Computed values

interstitial-type H defect near the boundary of non-crystalline SiO2 on non-crystalline InGaZnO4, distance to interface 2 = 4.1 Å, in a-SiO2, CN(O) = 1 at q = +1, CN(Si) = 1 at q = -1
functional: TASK
remark: one site in one model; one charge is only metastable; the same calculation in HSE06 missed its lab check
thermodynamic charge-state transition energy (+1/0) measured from the valence band top of amorphous InGaZnO4: 3.58 eV

amorphous-Al2O3/β-Ga2O3(-201) stack, O atom (bonded to 2 Al at 1.94 to 2.06 Å and 2 Ga at 1.94 to 2.02 Å; 0.7 Å into the amorphous Al2O3 from the interface) in a stack
functional: r2SCAN ΔSCF on HSE06 geometries
remark: atoms' shifts narrowly missed their lab check; one small model of the interface; the glass has partly ordered; includes this model's interface dipole
shift in the oxygen 1s binding energy from its average in the interior of the beta-Ga2O3: 0.06 eV

AlEt3 adsorbed on fluorinated α-Al2O3(0001), with 15.3 bridging F per nm², molecular adsorption, coverage 0.73 nm⁻²
functional: r2SCAN+rVV10
Bader net charge on the adsorbed molecule or its fragments: 0.04 e
VL shift upon adsorption: 0.03 eV

zinc-blende ZnSe, complex formed by hydrogen in an interstitial position and a selenium-site vacancy (H_i–V_Se), charge +1, C2v symmetry, local vibrational mode: the 3rd highest of 3, a bend or wag of H across its bonds to Zn and Zn
functional: DFT (r2SCAN)
H→D isotope shift of the defect's harmonic vibrational frequency: -179.7 cm⁻¹
H/D wavenumber ratio in the harmonic approximation on deuteration of the defect: 1.408

OH-terminated a-WO3 (4.1 OH/nm²) as a model for tungsten native oxide, reaction O-H* + MoCl5 → O-MoCl4* + HCl at a full inhibitor layer of (dimethylamino)trimethylsilane (bound by SiMe3(NMe2) + H* → SiC3H9* + C2H7N; 2.7 per nm²), less one molecule per cell,, A = 1.46 nm², P = 10 Pa
functional: transition-state theory on HSE06-D3(BJ)//r2SCAN+rVV10
remark: not checked against measurements; from a constrained structure, not a true saddle; its electronic state is in doubt; may be too low, as electrons probably enter the slab's coarsely sampled conduction band; one patch of a glass that a learned potential made; with estimated vibrations
Arrhenius activation energy at 400 °C, relative to the adsorbed state: 1.64 eV
log k (base 10, k in s⁻¹) for the surface reaction from the adsorbed state at 400 °C: 1.0
log10 of the reaction probability at 400 °C: -9.5

bare r-TiO2(110) (r = rutile), etch step CH3F(g) → CH3 (on 1 O) + F (on 1 Ti) (CH3F breaking its C-F bond), 1.15 nm² surface cell
functional: transition-state theory on RPBE//r2SCAN+rVV10
remark: not checked against measurements; sensitive to the slab's thickness
log10 of the reaction rate per free site (s⁻¹) from the gas at 1 Torr and 25 °C: -32.4
log10 of the reaction rate per free site (s⁻¹) from the gas at 1 Torr and 250 °C: -17.9
log10 of the reaction rate per free site (s⁻¹) from the gas at 1 Torr and 600 °C: -9.9

amorphous SiO2 with 4.1 OH/nm², reaction O-[C5H13O2Si]* + HfCp(NMe2)3 → O-Hf(C5H5)(NMe2)2* + [C5H13O2Si]NMe2 (HfCp(NMe2)3 = (cyclopentadienyl)tris(dimethylamido)hafnium) at a full inhibitor layer of trimethoxy(propyl)silane (bound by Si(nPr)(OMe)3 + H* → SiC5H13O2* + CH4O; 2.8 per nm²), A = 1.45 nm², P = 10 Pa
functional: transition-state theory on r2SCAN+rVV10
remark: not checked against measurements; from a constrained structure, not a true saddle; one patch of a glass that a learned potential made; the final products' energy is unknown; the slab has a lower form; with estimated vibrations
log10 of the net rate per site in s⁻¹ at 150 °C, ignoring competing reactions: -48.7
log10 of the net rate per site in s⁻¹ at 250 °C, ignoring competing reactions: -40.4
log10 of the net rate per site in s⁻¹ at 350 °C, ignoring competing reactions: -34.7

hydroxylated bixbyite In2O3(111), with 3.4 bridging OH per nm², after replacing 0.6 OH per nm² by Br, reaction OH(surface) + 1/2 Br2(g) → Br(surface) + 1/2 O2(g) + 1/2 H2(g), 1.78 nm² cell
functional: RPBE//r2SCAN+rVV10
remark: not checked against measurements
ΔEr averaged over coverage from 0 to this value: 0.85 eV

H_i in a-In-Ga-Zn-O (In:Ga:Zn = 5:1:3), sample #5, 168 atoms
functional: DFT (r2SCAN)
remark: a learned potential made the glass; not checked against measurements; the RPA puts such levels lower in energy
conduction band minimum minus the (+1/-1) transition level from the lowest formation energy over sites in each charge state (only the hydride included for -1): -1.49 eV

amorphous In-Zn-O with In:Zn = 1:2, Zn atom (bonded to 4 O; 2.86 Å from the defect) at interstitial H (charge -1; as a hydroxyl; nearest metals In at 2.6 Å, Zn at 2.7 Å, In at 2.8 Å, Zn at 2.8 Å and Zn at 2.9 Å)
functional: LAK on r2SCAN geometries
remark: such values missed their lab check; a learned potential made the glass; metals trap two of the electrons, and in HSE06 such forms are almost never as stable as charge +1; includes a lasting rearrangement of the glass; the sign means little, as η is near 1
⁶⁷Zn quadrupole coupling C_Q (eQV_zz/h): 22.6 MHz

stack of two identically oriented BN monolayers gliding from the Ab Bc to the Ab Ca arrangement, under -1% biaxial strain, stacking listed bottom to top, anions in uppercase
functional: optB86b-vdW
remark: the same calculation in r2SCAN+rVV10 missed its lab check; sensitive to the choice of valence shells
shear domain wall thickness in the FK model: 6.87 nm

CH2CH(a) → CH2(a) + CH(a), θ-CuAl2(001), Al termination
functional: harmonic transition-state theory on optB88-vdW//rev-vdW-DF2
remark: the same calculation in rev-vdW-DF2 missed its lab check on barriers
log10 of the forward rate constant in s⁻¹ at 200 °C: -2.5
log10 of the forward rate constant in s⁻¹ at 300 °C: 0.3
log10 of the forward rate constant in s⁻¹ at 400 °C: 2.3
log10 of the reverse reaction rate per site in s⁻¹ at unit coverages and 300 °C: -4.0

Mo(110) (clean surface), F atom (bonded to 3 Mo of the surface; one of 2 alike) of reacted XeF2 (split into Xe (on Mo) and 2 × F (on Mo)), adsorbed at an areal density of 0.89/nm²
functional: RPBE ΔSCF on r2SCAN+rVV10 geometries
remark: its lab check passed, but had no case like this; other products may be lower
Fermi-referenced F 1s XPS binding energy calibrated to a single measured peak: 684.63 eV

the gas-phase dissociation YI2(OH) → YI2 + OH
functional: r2SCAN-D4//ωB97X-D3(BJ)
remark: not checked against measurements
bond cleavage energy at 0 K: 5.55 eV

chlorine-terminated silicon (100) (2×1, one chlorine per dimer atom) compared to amorphous SiO2 with 4.1 OH groups per square nanometer, initial uptake of HfCl4 with no inhibitor, P_prec = 10 Pa
functional: transition-state theory on optB88-vdW//r2SCAN+rVV10 (no better than guessing on published processes)
remark: r2SCAN+rVV10 missed its lab check on sticking probabilities; first steps on ideal surfaces, not a film's selectivity; one patch of a glass that a learned potential made; the limits are for a further step that takes 1 s or no time; the slab has a lower form; this approach missed its lab check on selectivity; uptake on Cl-terminated Si is rough
lower bound for the base-10 logarithm of the ratio of uptake rates on Cl-passivated Si versus SiO2 at 150 °C: -37.4
lower bound for the base-10 logarithm of the ratio of uptake rates on Cl-passivated Si versus SiO2 at 250 °C: -33.4
lower bound for the base-10 logarithm of the ratio of uptake rates on Cl-passivated Si versus SiO2 at 350 °C: -30.5
upper limit on the base-10 logarithm of the ratio of precursor uptake rates on chlorine-passivated silicon versus SiO2 at 150 °C: -27.4
upper limit on the base-10 logarithm of the ratio of precursor uptake rates on chlorine-passivated silicon versus SiO2 at 250 °C: -23.1
upper limit on the base-10 logarithm of the ratio of precursor uptake rates on chlorine-passivated silicon versus SiO2 at 350 °C: -20.1

the gas-phase dissociation YH2(OH) → YH2 + OH
functional: CCSD(T)//ωB97X-D3(BJ)
remark: not checked against measurements
bond cleavage energy at 0 K: 5.72 eV